Computed values

## tetragonal Os2VAl (space group P4/mmm)
r²SCAN results
magnetic moment per atom: 0.0 μB/atom

## hexagonal CsY(SeO3)2 (space group P6_3mc)
GGA-PBE results
mass per unit volume: 3.57 g/cm^3
decomposition energy (negative if stable): 18 meV per atom
cohesive energy of the solid: 4.66 eV atom⁻¹